Simulation summary

V-for-Ni substitution in amorphous Ni₅₀Ta₅₀, arithmetic mean over sites / r²SCAN (remark: this method missed its lab check; a learned potential made the glass; only 1 site gave a value; sites were chosen for an easy hop of the host's atom) / relative activation energy for vacancy hopping vs Ni (barrier difference less binding): 0.12 eV